Simulation summary

formula & space group & system & theory & remark & result \\
\hline
the reaction HCOOH* + Br* → HCOO* + HBr* on Mo(110) precovered with 5.3 Br per nm² & - & 1.12 nm² cell & rev-vdW-DF2 & not checked against measurements; the layer rearranges into a higher form than its reference, and a lower one may exist & reaction energy for separately adsorbed reactants and products 0.95 eV \\
bixbyite In$_{2}$O$_{3}$ & Ia$\bar{3}$ & iridium-for-indium substitution (Ir$_{\mathrm{In}}$), in its lowest form at each charge & r²SCAN & not checked against measurements & relaxation volume ΔV$_{rel}$ of the +1 charge state, Fermi energy at the valence band edge -5.0 Å^3; trace of the relaxation volume tensor for q = +1, E$_{F}$ at the CBM 0.4 Å^3 \\
breaking of the Ge-O bond in a cluster model of GeO$_{2}$, Ge(OH)F$_{2}$-OGe(OH)$_{3}$, by aqueous H$_{2}$O$_{2}$ along a pathway that preserves the latter's O-O bond & - & 3 further explicit waters, etchant at 1 mol/L, associative path & B3LYP-D4/C-PCM & this method missed its lab check & free-energy increase ΔG at 25 °C between the two states identified by ωB97M-V as setting the barrier 37.8 kJ mol⁻¹ \\
Au & Fm-3m & H migration by the interstitial mechanism, no tunneling & PBEsol + harmonic transition-state theory on rescaled r²SCAN geometries and vibrations & the same calculation in r2SCAN missed its lab check on activation energies & common logarithm of the diffusion constant in m² s⁻¹ at 100 °C -8.0; common logarithm of the diffusion constant in m² s⁻¹ at 400 °C -7.5; common logarithm of the diffusion constant in m² s⁻¹ at 800 °C -7.3; apparent activation energy of the diffusion coefficient at 400 °C 0.07 eV; common logarithm of the diffusion frequency factor D₀ in m²/s at 400 °C -7.0 \\
a-InGaZnO (In:Ga:Zn = 3:1:1) & - & In atom (bonded to 5 O at 2.05 to 2.19 Å), defect-free, quenched sample 4 & r²SCAN with semicore states & such values missed their lab check, which had only other elements; a learned potential made the glass & ¹¹⁵In nuclear quadrupole coupling constant (C_Q) 363 MHz \\
production of OH⁻ plus SnCl$_{2}$(OH) by dissociative attachment of a free electron to vapor-phase SnCl$_{2}$(OH)$_{2}$ & - & - & ωB97M-V//ωB97X-D3(BJ) & not checked against measurements & minimum energy thermochemically required for the reaction at 0 K 1.93 eV \\
gaseous Hf(OMe)3⁻ & - & singlet, anion of: trimethoxohafnium & ωB97X-D3(BJ) & - & centre-to-ligand Hf–O distance 1.955 Å; O–Hf–O angle 120 ° \\
a-InZnO (In:Zn = 1:3) & - & In atom (bonded to 5 O; 3.80 Å from the defect) at an O vacancy (charge +2; the missing O was bonded to 4 Zn; nearest metals Zn at 2.4 Å, Zn at 2.5 Å, Zn at 2.5 Å, Zn at 2.6 Å and Zn at 2.8 Å) & r²SCAN & such values missed their lab check, which had only other elements; a learned potential made the glass & ¹¹⁵In nuclear quadrupole coupling constant (C_Q) 162 MHz; quadrupole asymmetry parameter η 0.40 \\
the gas-phase dissociation HfF3(NMe2)⁻ → HfF3 + NMe2⁻ & - & - & ωB97M-V//ωB97X-D3(BJ) & not checked against measurements & dissociation energy at 0 K 3.72 eV \\
a-SiO$_{2}$ slab with 4.1 surface OH per nm² & - & reaction O-H* + HfCl4 → O-HfCl3* + HCl at a full inhibitor layer of pivalic acid (bound by tBuCOOH + OH* → C5H9O2* + H2O; 2.8 per nm²), 1.45 nm² cell, gas at 10 Pa & transition-state theory on optB88-vdW//r²SCAN+rVV10 & not checked against measurements; one patch of a glass that a learned potential made; the slab has a lower form; with estimated vibrations & Arrhenius activation energy for reaction from the adsorbed state (250 °C) 0.56 eV; log10 of the surface reaction rate constant relative to the adsorbed state, k in s⁻¹, T = 250 °C 7.7; log10(k$_{rev}$/s⁻¹) at 250 °C 11.6; base-10 logarithm of the reactive sticking coefficient, 250 °C 0.0 \\
bare Rh(111) & - & surface Rh atom (bonded to 9 Rh, and to F of the adsorbate; level with the adsorbate-free surface's top heavy atom; one of 7 alike) beside the adsorbed product of the step MoF6 → MoF5* + F*, coverage 1.01 per nm² & RPBE ΔSCF on r²SCAN+rVV10 geometries & its lab check passed, but had no case like this; the product may have lower forms & binding energy E$_{b}$ of the rhodium 3d5/2 level with respect to the Fermi energy after calibration to one experimental line 306.85 eV; Rh 3d5/2 binding energy shift relative to the substrate peak -0.37 eV \\
dissociation of adsorbed MoOBr$_{4}$ into adsorbed MoOBr$_{3}$ and Br on Mo/N-terminated β-Mo$_{2}$N(001) & - & - & r²SCAN+rVV10//rev-vdW-DF2 & the same calculation in rev-vdW-DF2 missed its lab check & energy barrier for the surface reaction from the adsorbed initial state 0.01 eV; energy of the activated complex relative to the reactant in the gas phase -7.16 eV \\
orthorhombic Sb$_{2}$Se$_{3}$ & Pnma & silicon-for-antimony substitution (Si$_{\mathrm{Sb}}$), on the 4c site with 5 Se neighbours at a mean 2.84 Å & HSE06 & a lower state may be missing; not checked against measurements & transition level ε(-1/+1) measured from the VBM 1.04 eV; transition level ε(-1/+1) measured down from the CBM 0.42 eV \\
bilayer of H-WSTe (S-W-Te from the bottom) on MoSe2 midway between AbA BcB and AbA CaC stacking & - & sites lettered from the bottom, anions in capitals, strained to a common lattice & HSE06-D3(BJ) on r²SCAN+rVV10 geometries & not checked against measurements & Δφ (electrostatic potential in vacuum, above minus below) 1491.6 mV \\
cubic Ag & Fm$\bar{3}$m & titanium substitutional (Ti$_{\mathrm{Ag}}$) & PBEsol & it's magnetic in only some functionals & local magnetic moment of the Ti defect atom, positive when parallel to the cell's total moment 0.72 μ_B \\
adsorbed CH$_{2}$ on amorphous Al$_{2}$O$_{3}$ at an OH coverage of 7.2 groups per nm² & - & coverage 0.90 per nm², intact & HSE06-D3//r²SCAN+rVV10 & not checked against measurements; one small patch, and a learned potential made the glass; the surface is metastable, as it has a lower form; at best metastable, as a reacted form is lower in r2SCAN+rVV10; a bond of the surface opens & adsorption energy, defined as E(adsorbate/surface) − E(surface) − E(free adsorbate) -2.54 eV \\